{"formula": "SiF2N(CH3)2(ads) → SiFN(CH3)2(ads) + F(ads) on CoSi2(110) with mixed Co/Si termination", "xc": "rev-vdW-DF2", "Si-F distance in the transition state (breaking bond) [Å]": 2.08, "magnitude of the transition state's imaginary frequency (rigid slab) [cm-1]": 68, "net Bader charge on the adsorbate in the transition state [e]": -0.40, "zero-point correction to the forward barrier [eV]": -0.05}